Calculated properties

Al5P4As (I-4), (100) surface, 4.4 Å film by PBEsol => IP 5.18 eV
Li4CdP2 (R-3m), (11-20) surface, 8.7 Å film by PBE => IP 4.23 eV
SnGeSe4, 2D form by r²SCAN+D3(BJ) => IP 6.12 eV
CoNbO4 (C2/m, No. 12), (100) surface plane, 11.5-Å-thick slab by PBEsol+U (remark: doubtful: the cells may differ in a second way, such as a distortion that only some of them made, so their differences needn't come from the stated change) => IP 7.94 eV
CuGaTe2 (R-3m), (11-20) surface, 4.0 Å film by PBE => IP 5.17 eV
CdZnNBr (R3m), (11-20) surface, 3.5 Å film by SCAN => IP 4.62 eV
MgGeO2 (Pnma), (001) surface, 5.0 Å film by PBE0@PBE => IP 7.08 eV
SnSSe, sheet by HSEsol => IP 6.70 eV